Computed values

r²SCAN+D3(BJ)-ATM predicts that Zr2WNbS8 (P3m1) (at a pressure of 1 GPa) has a volume of 20.2 Å³ per atom.
r²SCAN+D3(BJ) predicts that C2H6Br5SeTa (Cmc2_1) (biaxial ε_∥ = -0.8%, (100) plane) has a volume of 19.6 Å³ per atom.
BEEF-vdW gives tetragonal scheelite NbLuO4 a hole mass (harmonic mean over directions) of 2.236 m_e.
r²SCAN predicts that Sn2Si6C7Ge (R3m) has a formation energy of 0.23 eV per atom.